Relaxed structures from a DFT study of Ti at the Σ9 (114)[1-10] symmetric tilt grain boundary in fcc Ir

They can include metastable forms and reference structures, such as a clean host or a free molecule. Learned potentials proposed many of the starting structures, and made any amorphous part.

A bicrystal and its third vector (Ir199Ti), relaxed in r2SCAN:
200
Lattice="10.8752 0 0 5.4376 11.5349 -0.0134 0 -0.0271 23.2759" pbc="T T T"
Ir 4.757 9.444 0.513
Ir 7.477 9.443 0.513
Ir 10.197 9.444 0.513
Ir 12.914 9.451 0.522
Ir 3.398 4.559 0.555
Ir 6.116 4.557 0.552
Ir 8.837 4.557 0.552
Ir 11.556 4.559 0.555
Ir 0.68 0.22 0.771
Ir 3.399 0.22 0.771
Ir 6.116 0.221 0.766
Ir 8.837 0.221 0.766
Ir 6.118 7.223 1.707
Ir 8.835 7.223 1.707
Ir 11.554 7.226 1.708
Ir 14.275 7.226 1.708
Ir 2.039 2.493 1.795
Ir 4.759 2.492 1.792
Ir 7.477 2.489 1.785
Ir 10.195 2.492 1.792
Ir 6.119 9.691 2.722
Ir 8.836 9.691 2.722
Ir 11.55 9.69 2.728
Ir 14.281 9.691 2.728
Ir 4.758 5.174 2.871
Ir 7.478 5.18 2.875
Ir 10.197 5.174 2.872
Ir 12.915 5.176 2.872
Ir 0.68 0.71 3.391
Ir 3.398 0.709 3.391
Ir 6.118 0.714 3.38
Ir 8.834 0.713 3.38
Ir 4.764 7.765 3.961
Ir 7.477 7.764 3.969
Ir 10.19 7.765 3.961
Ir 12.915 7.763 3.96
Ir 3.4 3.26 4.184
Ir 6.122 3.262 4.176
Ir 8.835 3.262 4.176
Ir 11.556 3.26 4.184
Ir 7.478 10.377 4.901
Ir 10.201 10.373 4.877
Ir 12.915 10.374 4.891
Ir 15.63 10.373 4.877
Ir 3.399 5.838 5.193
Ir 6.114 5.829 5.194
Ir 8.84 5.83 5.194
Ir 11.556 5.837 5.193
Ir 2.041 1.362 5.638
Ir 4.756 1.36 5.63
Ir 7.479 1.361 5.628
Ir 10.201 1.36 5.63
Ir 6.122 8.447 6.217
Ir 8.833 8.448 6.217
Ir 11.553 8.441 6.205
Ir 14.278 8.441 6.205
Ir 4.763 3.898 6.449
Ir 10.19 3.898 6.449
Ir 2.039 3.887 6.46
Ir 7.477 3.888 6.457
Ir 11.549 10.971 7.134
Ir 14.282 10.971 7.134
Ir 6.132 10.973 7.171
Ir 8.824 10.974 7.171
Ir 4.766 6.524 7.482
Ir 7.478 6.504 7.474
Ir 10.19 6.524 7.482
Ir 12.916 6.516 7.478
Ir 3.393 1.948 7.91
Ir 6.113 1.945 7.908
Ir 8.842 1.945 7.908
Ir 11.562 1.947 7.911
Ir 4.765 9.042 8.514
Ir 10.19 9.042 8.514
Ir 12.915 9.043 8.512
Ir 7.477 9.071 8.535
Ir 3.405 4.583 8.62
Ir 6.116 4.572 8.627
Ir 8.838 4.572 8.627
Ir 11.55 4.583 8.62
Ir 4.738 0.056 9.443
Ir 10.221 0.056 9.444
Ir 7.48 0.088 9.465
Ti 2.041 0.169 9.686
Ir 3.4 7.116 9.819
Ir 6.118 7.1 9.816
Ir 8.837 7.1 9.816
Ir 11.555 7.117 9.819
Ir 4.752 2.73 10.018
Ir 7.477 2.73 10.013
Ir 10.203 2.731 10.019
Ir 2.039 2.794 10.019
Ir 6.097 9.639 10.783
Ir 8.861 9.64 10.782
Ir 11.566 9.67 10.769
Ir 14.267 9.669 10.769
Ir 6.117 4.83 11.179
Ir 8.838 4.83 11.179
Ir 3.404 4.851 11.177
Ir 11.551 4.851 11.177
Ir 3.383 1.913 12.085
Ir 11.571 1.913 12.086
Ir 6.114 2.027 12.128
Ir 8.84 2.027 12.128
Ir 4.761 6.942 12.205
Ir 10.194 6.943 12.206
Ir 7.477 6.975 12.178
Ir 12.915 6.96 12.195
Ir 7.479 11.167 12.447
Ir 10.211 11.232 12.437
Ir 15.622 11.232 12.437
Ir 12.917 11.264 12.418
Ir 2.04 4.261 13.316
Ir 4.757 4.257 13.324
Ir 7.478 4.255 13.328
Ir 10.198 4.257 13.324
Ir 11.557 8.998 13.443
Ir 14.274 8.998 13.445
Ir 6.116 8.991 13.462
Ir 8.84 8.99 13.463
Ir 2.039 1.792 14.326
Ir 4.749 1.794 14.335
Ir 7.476 1.791 14.343
Ir 10.204 1.794 14.335
Ir 3.397 6.298 14.51
Ir 6.119 6.298 14.509
Ir 8.836 6.298 14.509
Ir 11.558 6.297 14.51
Ir 10.198 10.773 15.038
Ir 12.915 10.777 15.031
Ir 15.633 10.773 15.038
Ir 7.478 10.775 15.082
Ir 3.397 3.717 15.579
Ir 6.117 3.715 15.584
Ir 8.836 3.715 15.585
Ir 11.556 3.717 15.579
Ir 4.755 8.214 15.821
Ir 7.477 8.207 15.825
Ir 10.199 8.214 15.821
Ir 12.915 8.219 15.821
Ir 0.683 1.111 16.515
Ir 3.395 1.112 16.515
Ir 6.114 1.115 16.516
Ir 8.84 1.115 16.516
Ir 4.757 5.642 16.828
Ir 7.477 5.642 16.829
Ir 10.197 5.642 16.828
Ir 12.915 5.641 16.829
Ir 6.114 10.117 17.27
Ir 8.841 10.117 17.271
Ir 11.558 10.118 17.263
Ir 14.273 10.118 17.263
Ir 2.039 3.048 17.837
Ir 4.758 3.047 17.839
Ir 7.477 3.047 17.839
Ir 10.196 3.047 17.839
Ir 6.116 7.585 18.098
Ir 8.837 7.585 18.098
Ir 11.555 7.586 18.098
Ir 14.273 7.587 18.097
Ir 2.039 0.517 18.772
Ir 4.758 0.516 18.769
Ir 7.476 0.514 18.764
Ir 10.195 0.516 18.769
Ir 3.398 4.969 19.116
Ir 6.117 4.969 19.118
Ir 8.836 4.969 19.118
Ir 11.555 4.97 19.115
Ir 4.758 9.533 19.543
Ir 7.477 9.534 19.545
Ir 10.196 9.533 19.542
Ir 12.915 9.533 19.546
Ir 3.397 2.442 20.148
Ir 6.116 2.442 20.145
Ir 8.836 2.442 20.145
Ir 11.554 2.442 20.148
Ir 4.756 6.903 20.273
Ir 7.476 6.903 20.272
Ir 10.196 6.904 20.273
Ir 12.914 6.905 20.275
Ir 6.117 11.393 21.08
Ir 8.836 11.393 21.08
Ir 11.554 11.393 21.079
Ir 14.275 11.393 21.079
Ir 4.758 4.361 21.458
Ir 7.477 4.358 21.461
Ir 10.196 4.361 21.458
Ir 12.914 4.357 21.461
Ir 6.116 8.749 21.656
Ir 8.837 8.749 21.656
Ir 11.556 8.75 21.659
Ir 14.273 8.75 21.659
Ir 2.039 1.784 22.403
Ir 4.758 1.785 22.401
Ir 7.477 1.784 22.398
Ir 10.196 1.785 22.401
Ir 4.759 6.638 22.822
Ir 7.477 6.637 22.821
Ir 10.195 6.638 22.822
Ir 12.914 6.636 22.823
